First-principles data

Calculations on a Zn atom (bonded to 4 O; 2.79 Å from the defect) at interstitial H (charge -1; as a hydroxyl; nearest metals Ga at 2.5 Å, Zn at 2.6 Å, Zn at 2.8 Å, Zn at 2.8 Å and Ga at 3.1 Å) in amorphous Ga-Zn oxide (Ga:Zn = 1:1) with r2SCAN (remark: such values missed their lab check; a learned potential made the glass; metals trap two of the electrons; includes a lasting rearrangement of the glass) yield a ⁶⁷Zn quadrupolar coupling constant C_Q of -22.1 MHz and an electric field gradient asymmetry parameter of 0.83.
With LAK on r2SCAN geometries, we obtain for a Zn atom (bonded to 3 O; to 4 O without the defect; 1.93 Å from the defect) at an O vacancy (charge 0; the missing O was bonded to 4 Zn; nearest metals Zn at 1.7 Å, Zn at 1.8 Å, Zn at 1.9 Å, Zn at 2.1 Å and Zn at 3.2 Å) in amorphous oxide of In and Zn in the atomic ratio 1:5 (remark: such values missed their lab check; a learned potential made the glass; it may ionize in a larger cell) a ⁶⁷Zn quadrupolar coupling constant C_Q of 24.9 MHz.
With LAK on r2SCAN geometries, we obtain for a Zn atom (bonded to 4 O; to 5 O without the defect; 2.34 Å from the defect) at an O vacancy holding one H (charge +1; as H on metal; the missing O was bonded to 3 In and 1 Zn; nearest metals In at 2.0 Å, Zn at 2.3 Å, In at 2.4 Å, In at 2.5 Å and Zn at 2.8 Å) in amorphous In-Ga-Zn oxide (In:Ga:Zn = 2:1:3) (remark: such values missed their lab check; a learned potential made the glass) a ⁶⁷Zn quadrupolar coupling constant C_Q of -20.6 MHz.
Calculations on a Zn atom (bonded to 4 O; 2.97 Å from the defect) at interstitial H (charge -1; as H on metal; nearest metals Zn at 1.6 Å, Zn at 1.7 Å, Zn at 2.7 Å, Zn at 2.9 Å and Zn at 3.0 Å) in amorphous oxide of Ga and Zn in the atomic ratio 1:5 with LAK on r2SCAN geometries (remark: such values missed their lab check; a learned potential made the glass; usually not the lowest form at this charge; includes a lasting rearrangement of the glass) yield a ⁶⁷Zn quadrupolar coupling constant C_Q of -16.1 MHz.
With r2SCAN, we obtain for a Zn atom (bonded to 4 O; 3.44 Å from the defect) at interstitial H (charge -1; as a hydroxyl; nearest metals Ga at 2.3 Å, Zn at 2.4 Å, Ga at 2.6 Å, Ga at 2.7 Å and Zn at 2.8 Å) in amorphous oxide of Ga and Zn in the atomic ratio 1:2 (remark: such values missed their lab check; a learned potential made the glass; it may ionize in a larger cell; metals trap two of the electrons, and in HSE06 such forms are almost never as stable as charge +1) a ⁶⁷Zn quadrupolar coupling constant C_Q of 18.0 MHz and an electric field gradient asymmetry parameter of 0.15.
Calculations on a Zn atom (bonded to 4 O; 2.69 Å from the defect) at interstitial H (charge -1; as a hydroxyl; nearest metals Zn at 2.4 Å, Zn at 2.7 Å, In at 2.7 Å, In at 2.9 Å and In at 2.9 Å) in amorphous In-Ga-Zn oxide (In:Ga:Zn = 3:1:1) with LAK on r2SCAN geometries (remark: such values missed their lab check; a learned potential made the glass; metals trap two of the electrons, and in HSE06 such forms are almost never as stable as charge +1; includes a lasting rearrangement of the glass) yield a ⁶⁷Zn quadrupolar coupling constant C_Q of -15.3 MHz.
Calculations on a Zn atom (bonded to 4 O at 1.88 to 2.12 Å) in amorphous 1:1:2 indium-gallium-zinc oxide (non-defective cell, melt-quench realization 7) with r2SCAN with semicore states (remark: such values missed their lab check; a learned potential made the glass) yield a ⁶⁷Zn quadrupolar coupling constant C_Q of 25.5 MHz.
Calculations on a Zn atom (bonded to 4 O; 2.91 Å from the defect) at an O vacancy (charge +2; the missing O was bonded to 1 In and 3 Zn; nearest metals Zn at 2.1 Å, Zn at 2.3 Å, In at 2.6 Å, Zn at 2.9 Å and Zn at 2.9 Å) in amorphous oxide of In and Zn in the atomic ratio 1:2 with LAK on r2SCAN geometries (remark: such values missed their lab check; a learned potential made the glass) yield a ⁶⁷Zn quadrupolar coupling constant C_Q of 36.5 MHz.
Calculations on a Zn atom (bonded to 4 O; 3.22 Å from the defect) at interstitial H (charge +1; as a hydroxyl; nearest metals Zn at 2.4 Å, Zn at 2.4 Å, Zn at 2.5 Å, In at 2.8 Å and Ga at 2.8 Å) in amorphous 1:3:6 indium-gallium-zinc oxide with r2SCAN (remark: such values missed their lab check; a learned potential made the glass; includes a lasting rearrangement of the glass) yield a ⁶⁷Zn quadrupolar coupling constant C_Q of -22.2 MHz and an electric field gradient asymmetry parameter of 0.57.
Calculations on a Zn atom (bonded to 4 O at 1.92 to 2.19 Å) in amorphous oxide of In and Zn in the atomic ratio 5:1 (non-defective cell, melt-quench realization 4) with LAK on r2SCAN geometries (remark: such values missed their lab check; a learned potential made the glass) yield a ⁶⁷Zn quadrupolar coupling constant C_Q of 40.7 MHz.
Calculations on a Zn atom (bonded to 5 O; to 4 O without the defect; 3.70 Å from the defect) at an O vacancy with one H 3.9 Å away (charge -1; as H on metal; the missing O was bonded to 1 In and 2 Ga; the metals nearest to the vacant site are In at 1.4 Å, Ga at 1.7 Å, Zn at 2.2 Å, Ga at 2.8 Å and Zn at 3.6 Å) in amorphous 1:2:1 indium-gallium-zinc oxide with HSE06 on r2SCAN geometries (remark: such values missed their lab check; a learned potential made the glass; metals trap two of the electrons, and in HSE06 such forms are almost never as stable as charge +1) yield a ⁶⁷Zn quadrupolar coupling constant C_Q of -24.8 MHz.
Calculations on a Zn atom (bonded to 4 O; 3.68 Å from the defect) at interstitial H (charge -1; as H on metal; nearest metals In at 1.8 Å, In at 1.9 Å, In at 3.0 Å, In at 3.4 Å and Zn at 3.7 Å) in amorphous oxide of In and Zn in the atomic ratio 2:1 with LAK on r2SCAN geometries (remark: such values missed their lab check; a learned potential made the glass; usually not the lowest form at this charge; includes a lasting rearrangement of the glass) yield a ⁶⁷Zn quadrupolar coupling constant C_Q of 32.8 MHz.
With HSE06 on r2SCAN geometries, we obtain for a Zn atom (bonded to 3 O and 1 H; to 4 O without the defect; 2.06 Å from the defect) at an O vacancy holding one H (charge +1; as H on metal; the missing O was bonded to 2 Ga and 1 Zn; nearest metals Ga at 1.8 Å, Zn at 2.1 Å, Ga at 2.7 Å, Ga at 3.6 Å and Ga at 3.6 Å) in amorphous oxide of Ga and Zn in the atomic ratio 2:1 (remark: such values missed their lab check; a learned potential made the glass) a ⁶⁷Zn quadrupolar coupling constant C_Q of 39.9 MHz.
Calculations on a Zn atom (bonded to 4 O at 1.95 to 1.99 Å) in amorphous In-Zn oxide (In:Zn = 1:3) (defect-free, quenched sample 6) with LAK on r2SCAN geometries (remark: such values missed their lab check; a learned potential made the glass; the sign means little, as η is near 1) yield a ⁶⁷Zn quadrupolar coupling constant C_Q of 12.1 MHz.
With r2SCAN with semicore states, we obtain for a Zn atom (bonded to 3 O at 1.88 to 1.92 Å) in amorphous Ga-Zn oxide (Ga:Zn = 5:1) (defect-free, quenched sample 4) (remark: such values missed their lab check; a learned potential made the glass) a ⁶⁷Zn quadrupolar coupling constant C_Q of 50.7 MHz.
With HSE06 on r2SCAN geometries, we obtain for a Zn atom (neighbours O at 1.94, 1.98 and 2.16 Å; H at 1.60 Å; nearest metal Zn at 2.86 Å; 1.6 Å from the defect) at an O vacancy with one H 2.8 Å away (charge -1; as H on metal; the missing O was bonded to 2 Ga and 2 Zn; the metals nearest to the vacant site are Ga at 1.5 Å, Ga at 1.6 Å, Zn at 2.5 Å, Zn at 2.8 Å and Ga at 3.6 Å) in amorphous InGaZnO₄ with a low mass density of 5.24 g cm⁻³ (remark: such values missed their lab check; a learned potential made the glass; metals trap two of the electrons, and in HSE06 such forms are almost never as stable as charge +1) a ⁶⁷Zn quadrupolar coupling constant C_Q of 27.8 MHz and an electric field gradient asymmetry parameter of 0.75.
Calculations on a Zn atom (bonded to 4 O; 3.12 Å from the defect) at interstitial H (charge +1; as a hydroxyl; nearest metals In at 2.6 Å, In at 2.7 Å, In at 2.8 Å, In at 2.9 Å and Ga at 3.1 Å) in amorphous 4:2:3 indium-gallium-zinc oxide with LAK on r2SCAN geometries (remark: such values missed their lab check; a learned potential made the glass) yield a ⁶⁷Zn quadrupolar coupling constant C_Q of 28.0 MHz.
Calculations on a Zn atom (bonded to 4 O; 2.39 Å from the defect) at interstitial H (charge -1; as H on metal; nearest metals Zn at 1.6 Å, In at 2.0 Å, Zn at 2.4 Å, Zn at 2.7 Å and Zn at 3.1 Å) in amorphous oxide of In and Zn in the atomic ratio 1:1 with HSE06 on r2SCAN geometries (remark: such values missed their lab check; a learned potential made the glass; usually not the lowest form at this charge; includes a lasting rearrangement of the glass) yield a ⁶⁷Zn quadrupolar coupling constant C_Q of -22.6 MHz.
Calculations on a Zn atom (bonded to 4 O; 3.83 Å from the defect) at an O vacancy holding two H (charge 0; as two H on metals; the missing O was bonded to 1 Ga and 3 Zn; nearest metals Zn at 1.7 Å, Zn at 2.0 Å, Ga at 2.3 Å, Zn at 2.9 Å and Ga at 3.2 Å) in amorphous In-Ga-Zn oxide (In:Ga:Zn = 1:3:2) with r2SCAN (remark: such values missed their lab check; a learned potential made the glass) yield a ⁶⁷Zn quadrupolar coupling constant C_Q of -15.2 MHz and an electric field gradient asymmetry parameter of 0.47.
Calculations on a Zn atom (bonded to 4 O; 2.35 Å from the defect) at an O vacancy holding one H (charge -1; as H on metal; the missing O was bonded to 1 In and 2 Zn; nearest metals Zn at 1.6 Å, Zn at 1.8 Å, In at 1.8 Å, Zn at 2.8 Å and In at 2.9 Å) in amorphous In-Ga-Zn oxide (In:Ga:Zn = 1:1:4) with r2SCAN (remark: such values missed their lab check; a learned potential made the glass; metals trap two of the electrons, and in HSE06 such forms are almost never as stable as charge +1) yield a ⁶⁷Zn quadrupolar coupling constant C_Q of 13.2 MHz and an electric field gradient asymmetry parameter of 0.73.
With LAK on r2SCAN geometries, we obtain for a Zn atom (bonded to 4 O; 2.43 Å from the defect) at interstitial H (charge -1; as a hydroxyl; nearest metals Zn at 2.4 Å, In at 2.6 Å, In at 2.7 Å, In at 3.0 Å and In at 3.3 Å) in amorphous 4:1:1 indium-gallium-zinc oxide (remark: such values missed their lab check; a learned potential made the glass; metals trap two of the electrons, and in HSE06 such forms are almost never as stable as charge +1; includes a lasting rearrangement of the glass) a ⁶⁷Zn quadrupolar coupling constant C_Q of 24.4 MHz.
With HSE06 on r2SCAN geometries, we obtain for a Zn atom (bonded to 6 O; 3.64 Å from the defect) at an O vacancy holding one H (charge +1; as H on metal; the missing O was bonded to 1 In and 2 Zn; nearest metals Zn at 1.9 Å, Zn at 2.0 Å, In at 2.1 Å, In at 3.3 Å and Ga at 3.4 Å) in amorphous 3:1:2 indium-gallium-zinc oxide (remark: such values missed their lab check; a learned potential made the glass) a ⁶⁷Zn quadrupolar coupling constant C_Q of 13.8 MHz.
Calculations on a Zn atom (bonded to 4 O; 2.44 Å from the defect) at interstitial H (charge -1; as a hydroxyl; nearest metals Zn at 2.4 Å, Ga at 2.5 Å, In at 2.6 Å, Zn at 2.7 Å and Zn at 2.7 Å) in amorphous 1:4:1 indium-gallium-zinc oxide with r2SCAN (remark: such values missed their lab check; a learned potential made the glass; it may ionize in a larger cell; metals trap two of the electrons, and in HSE06 such forms are almost never as stable as charge +1) yield a ⁶⁷Zn quadrupolar coupling constant C_Q of -43.3 MHz and an electric field gradient asymmetry parameter of 0.04.
With r2SCAN, we obtain for a Zn atom (bonded to 5 O; 3.70 Å from the defect) at interstitial H (charge +1; as a hydroxyl; nearest metals In at 2.5 Å, Ga at 2.5 Å, Zn at 2.9 Å, In at 2.9 Å and In at 3.1 Å) in amorphous In-Ga-Zn oxide (In:Ga:Zn = 5:1:3) (remark: such values missed their lab check; a learned potential made the glass; includes a lasting rearrangement of the glass) a ⁶⁷Zn quadrupolar coupling constant C_Q of 10.7 MHz and an electric field gradient asymmetry parameter of 0.52.